Computed values

CHGNet 0.3.0 (machine-learned potential) gives rhombohedral PdPt₂Si₄ (space group R3̄m) ((0001) in-plane biaxial strain of -2.4%) a cell volume per atom of 15.5 Å^3/atom.

GGA-PBEsol predicts that orthorhombic Al₃InP₃Sb (space group Pmm2) (+2% uniaxial strain parallel to [001]) has a strain energy per atom of 1.948 meV/atom and a tension-positive uniaxial stress of 1.361 GPa.

GGA-PBEsol predicts that monoclinic MgMnMo₂O₈ (space group P2) ((010) in-plane biaxial strain of +1%) has a total magnetic moment per atom of 0.42 μB/atom.

GGA-PBEsol gives tetragonal Ca₃Ga₂O₆ (space group I4/mmm) (+2% uniaxial strain parallel to [100]) a theoretical band gap of 1.61 eV.

GGA-PBEsol predicts that Cd4Pd2GaAl (space group P-6m2) (+1.2% biaxial strain in the (0001) plane) has a theoretical band gap of 0.00 eV.

r²SCAN predicts that tetragonal FeLuSi (space group P4/nmm) has a θD^el of 373.1 K.

LDA predicts that TaSe2 (space group R-3m) (+1.6% biaxial strain in the (0001) plane, other dimensions held) has an average DOS within approximately ±0.2 eV of the Fermi level of 0.621 states/eV per atom and an average Fermi velocity of 4.371 10⁵ m/s.

GGA-PBEsol gives hexagonal AsCoFe (space group P6̄2m) an E_f of -0.21 eV per atom.

SevenNet-l3i5 (machine-learned potential) gives Sr2BiTaO6 (space group Fm-3m) (remark: without LO-TO splitting) a maximum zone-center phonon frequency (no LO-TO splitting) of 801 cm^-1.

GGA-PBEsol predicts that SrBi2O6 (space group P-31m) (+3% uniaxial strain along [11-20], other dimensions held) has a strong optical absorption onset E_onset at 10 μm⁻¹ of 2.269 eV, a reflectance at 589 nm of 20.06 %, an index of refraction n for 589 nm light of 2.555, an extinction coefficient at 589 nm of 0.385, an index of refraction n for 193 nm light of 2.489 and an extinction coefficient at 193 nm of 0.813.

GGA-PBEsol gives monoclinic AlAs₂In₂P (space group Pm) a strong optical absorption onset E_onset at 10 μm⁻¹ of 1.912 eV, a reflectance at 589 nm of 40.53 %, an index of refraction n for 589 nm light of 4.317, an extinction coefficient at 589 nm of 0.875, an index of refraction n for 193 nm light of 1.020 and an extinction coefficient at 193 nm of 2.437.

GFN1-xTB (tight binding) gives rhombohedral Ga₆InP₇ (space group R3m) a cell volume per atom of 22.8 Å^3/atom.